Computed values

CsKAuP in P21/m by r²SCAN => avg. distance from K to its 15 NNs 3.840 angstrom